Calculated properties

## ordered Ba0.75Ca0.25TiO3 (space group Im-3m)
r2SCAN meta-GGA results
heat of formation: -3.4 eV per atom

## ordered Hf0.8Zr0.2Se2 (space group C2/m), two-dimensional (2D) nanosheet, layer number N = 1
PET-OMAD-S+D3(BJ) (machine-learned potential) results
heat of formation: -1.1 eV per atom

## intermetallic Al5CuNi4 (space group C2/m)
r2SCAN meta-GGA results
remark: doubtful: it includes the strain energy of another functional's geometry
heat of formation: -0.5 eV per atom

## lithium silver tantalum oxide LiAgTa2O6 (space group R32)
DFT (PBE) results
heat of formation: -2.3 eV per atom

## intermetallic TiMoAl4 (space group C2/m)
DFT (PBEsol) results
heat of formation: -0.3 eV per atom

## ordered Ga0.4In0.6As (space group R3m)
DFT (PBEsol) results
heat of formation: -0.2 eV per atom

## Mo3ReS5Te2Se (space group Pm)
PET-MAD-S 1.6 (machine-learned potential) results
remark: doubtful: it includes the strain energy of another functional's geometry
heat of formation: -0.6 eV per atom

## In5N2As3 (space group R3m)
PET-OMAD-S (machine-learned potential) results
heat of formation: 0.1 eV per atom